zinc indium gallium oxide (ZnInGaO4) (R3m), Li_{i}, in the growth that favours it most, with chemical potentials relative to the elements of -1.93 eV for Li
functional: r2SCAN with HSE06 band edges
remark: a lower state may be missing; not checked against measurements
defect formation energy ΔH_D,q (q = +1, E_F = E_V): -1.73 eV
formation energy (E_F = E_g/2): -0.21 eV

Ga2O3 with an amorphous structure, Ga atom (bonded to 4 O; 2.48 Å from the defect) at interstitial H (charge -1; as a hydroxyl; nearest metals Ga at 2.5 Å, Ga at 2.5 Å, Ga at 2.8 Å, Ga at 3.0 Å and Ga at 3.0 Å)
functional: HSE06 on r2SCAN geometries
remark: such values missed their lab check; a learned potential made the glass; metals trap two of the electrons, and in HSE06 such forms are almost never as stable as charge +1; includes a lasting rearrangement of the glass
C_Q(⁷¹Ga): -12.3 MHz

diamond (C), Ge_{C}, in its lowest form at each charge
functional: DD-r2SCAN
relaxation volume in charge state 0: 10.9 Å^3
slope of the defect formation energy versus biaxial strain in the (001) plane (tensile positive) for charge state 0: -568 meV/%
dE_f/dε (uniaxial stress ∥ [110], tensile ε > 0, q = 0): -281 meV/%

initially bare TiN(111), ending in Ti, after replacing 1.1 N per nm² by 3 Cl each, reaction N(surface) + 3 HCl(g) → 3 Cl(surface) + NH3(g), 0.93 nm² cell
functional: rev-vdW-DF2//r2SCAN+rVV10
remark: not checked against measurements; its electronic state is in doubt
cumulative average reaction energy up to this coverage, starting from zero: -6.16 eV

antiferrodistortive SrTiO3, V_{Sr}, charge -1, spin 1/2, about C1 symmetry
functional: PBEsol on HSE06 geometries
remark: this charge is never the stable one; some of the distortion may be the host's own
combined contribution of all oxygen atoms to the net spin magnetisation: 1.09 electrons
combined contribution of all strontium atoms to the net spin magnetisation: -0.01 electrons
combined contribution of all titanium atoms to the net spin magnetisation: -0.08 electrons

amorphous In-Ga-Zn oxide (In:Ga:Zn = 1:3:2), O atom (neighbours Ga at 1.90 Å (which has 3 O), Ga at 2.14 Å (5 O), In at 2.20 Å (5 O), In at 2.21 Å (5 O); 2.29 Å from the defect) at an O vacancy (charge +1; the missing O was bonded to 1 In, 1 Ga and 2 Zn; nearest metals Ga at 1.6 Å, Zn at 1.9 Å, Zn at 2.3 Å, In at 2.7 Å and Ga at 3.5 Å)
functional: DFT (r2SCAN)
remark: not checked against measurements; a learned potential made the glass; this form is never the stable one in HSE06
isotropic ¹⁷O hyperfine constant a_iso: -46.5 MHz
smallest-magnitude principal value of the ¹⁷O hyperfine tensor: -36.4 MHz
¹⁷O hyperfine coupling A_yy (intermediate-magnitude principal value): -36.7 MHz
¹⁷O hyperfine principal value (largest in magnitude): -66.5 MHz

bare (111) face of copper, reaction Hf(NMe2)4 → C8H23HfN4* + H* (by C-H scission; Hf(NMe2)4 = tetrakis(dimethylamido)hafnium) at a full inhibitor layer of butyl(dimethylamino)dimethylsilane (bound by SiMe2(nBu)(NMe2) → SiC8H20N* + ½ H2; 1.3 per nm²), 1.48 nm² cell, gas at 10 Pa
functional: transition-state theory on rev-vdW-DF2//r2SCAN+rVV10
remark: not checked against measurements; assumes that the H is carried off; with estimated vibrations
base-10 logarithm of the per-site net rate in s⁻¹ at 150 °C, assuming no competing reactions: -13.7
base-10 logarithm of the per-site net rate in s⁻¹ at 250 °C, assuming no competing reactions: -12.2
base-10 logarithm of the per-site net rate in s⁻¹ at 350 °C, assuming no competing reactions: -11.0

exchange reaction Rh(CH2CHCH2)(CO)2(g) + SiH2Cl2(g) → RhCl(CO)2(g) + SiH2ClCH2CHCH2(g)
functional: ωB97X-D3(BJ)
length of the reacting Rh–C bond in the first reactant: 2.17 Å
Rh-C Mayer BO (reacting bond, reactant 1): 1.51
q_Hirshfeld(Rh) in the first reactant: 0.16 e
internuclear distance of the reacting Si–Cl bond in the second reactant: 2.04 Å
Mayer bond order of the reacting Si-Cl bond in the second reactant: 1.18
Si Hirshfeld charge (reactant 2): 0.35 e

2H-WSe2:Nb (P63/mmc, [Nb] = 5.0×10²⁰ cm⁻³, 3.12% of W sites), bulk layered crystal, periodic array of neutral dopants, at the undoped r2SCAN+rVV10 lattice, no spin-orbit coupling
functional: r2SCAN on r2SCAN+rVV10 geometries
remark: not checked against measurements
free-hole-to-acceptor ratio p/N_A: 1

HF attack on a Si(OH)3-OSi(OH)3 cluster representing SiO2 with Si–O bond rupture in aqueous medium, 3 further explicit waters, etchant at 1 mol/L, associative path
functional: DLPNO-CCSD(T)/CBS//B3LYP-D4 plus ωB97M-V/SMD solvation
remark: this method missed its lab check
Gibbs energy change ΔG for forming the prereaction complex from the separated reactants at 25 °C: 24.3 kJ/mol
activation free energy from the separated reactants to the first transition state (Si–F bond formation) at 25 °C: 71.1 kJ/mol
Gibbs energy change from the separated reactants to the first intermediate (adduct) at 25 °C: 39.6 kJ/mol
Gibbs free energy of the second transition state (H transfer) relative to the separated reactants at 25 °C: 42.5 kJ/mol
Gibbs energy ΔG of the 2nd intermediate (addition complex) relative to the infinitely separated reactants at 25 °C: 36.9 kJ/mol
free energy at 25 °C of the third activated complex (cleavage of the Si-O bond) with the separated reactants taken as zero: 41.2 kJ/mol

amorphous In-Ga-Zn oxide (In:Ga:Zn = 1:1:4), Zn atom (with a share of the trapped electrons; neighbours O at 2.04, 2.07 and 2.11 Å; nearest metal Zn at 2.67 Å; 1.57 Å from the defect) at an O vacancy holding one H (charge -1; as H on metal; the missing O was bonded to 1 Ga and 2 Zn; nearest metals Zn at 1.6 Å, Zn at 1.7 Å, Zn at 2.1 Å, Zn at 2.2 Å and Zn at 3.3 Å)
functional: LAK on r2SCAN geometries
remark: such values missed their lab check; a learned potential made the glass; it may ionize in a larger cell; metals trap two of the electrons, and in HSE06 such forms are almost never as stable as charge +1; includes a lasting rearrangement of the glass
⁶⁷Zn C_Q: -12.7 MHz
EFG asymmetry parameter η: 0.75

the reaction CH2CCH* → CH2C* + CH* on Si/Ti-terminated C54-TiSi2(131) (axes a < b < c)
functional: rev-vdW-DF2
remark: this method missed its lab check; a much lower path may exist
forward activation barrier from the adsorbed reactant: 1.12 eV

an adlayer of CHC on Si-terminated tetragonal WSi2(112), 1.24 nm² cell
functional: rev-vdW-DF2
remark: the surface itself rearranges; a forced packing, past saturation
work function at a coverage of 13.7 per nm²: 3.19 eV
average Bader charge per adsorbate at a coverage of 13.7 nm⁻²: -1.61 e
work function at a coverage of 14.5 per nm²: 3.27 eV
average Bader charge per adsorbate at a coverage of 14.5 nm⁻²: -1.39 e

5-layer stack of WS2 in AbA BcB CbC AcA CbC stacking, sites lettered from the bottom, anions in capitals
functional: DFT-LDA
remark: not checked against measurements; the LDA lacks long-range dispersion
E_b per interface: 12.24 meV Å⁻²

Ru(0001)-mediated cleavage of adsorbed cyclo[CH(O)CHCHCHCH] into surface-bound C5H5 and O fragments
functional: rev-vdW-DF2
stretched O-C bond length in the TS geometry (bond breaking): 1.78 Å
magnitude of the TS imaginary frequency with the slab atoms held fixed: 451 cm^-1
net Bader charge of the adsorbate at the transition state: -0.96 e
zero-point energy correction to the forward activation energy: -0.05 eV

3C-SiC (F-43m), Ga_{C}
functional: hybrid DFT (HSE06)
remark: a charge may not be stable; not checked against measurements
highest thermodynamically stable charge state: 3 e